C on B's site next to a vacancy of B in BN in F-43m (charge -1, spin 1/2, about Cs symmetry, nucleus: B with 4 N at 1.51 to 1.59 Å, 1.51 Å from the atom with the most spin) was studied in DD-PBE0 on HSE06 geometries, where its ¹¹B Fermi contact term A$_{iso}$ equals -18.8 MHz, its A$_{dip}$(¹¹B) (A∥ = A$_{iso}$ + 2A_dip) equals 2.73 MHz, its ¹¹B nuclear quadrupole coupling eQV_zz/h equals 0.49 MHz and its net spin within the atom's Voronoi cell equals -0.007 electrons.